Calculations on MgZnSe2 (Pmn21) with r²SCAN+rVV10 yield a formation enthalpy of -1.1 eV atom⁻¹.

With r²SCAN+rVV10, we obtain for OSiTe (P21/c, #14) a formation enthalpy of -1.4 eV atom⁻¹.

With r²SCAN, we obtain for Ge3N12Ti14 (P-6m2, #187) a formation enthalpy of -1.7 eV atom⁻¹.

With r²SCAN+rVV10, we obtain for Au (gold) (Cmmm, #65) a formation enthalpy of 0.1 eV atom⁻¹.

Calculations on EuSc4O6 (Cmcm) with r²SCAN yield a formation enthalpy of -3.4 eV atom⁻¹.

With r²SCAN, we obtain for AlCuP4Sn2 (I-4, #82) a formation enthalpy of -0.3 eV atom⁻¹.

With r²SCAN, we obtain for TaCo5 (Pmmn) a formation enthalpy of 0.0 eV atom⁻¹.

With r²SCAN+U, we obtain for MnSnO4 (Cmmm) a formation enthalpy of -1.9 eV atom⁻¹.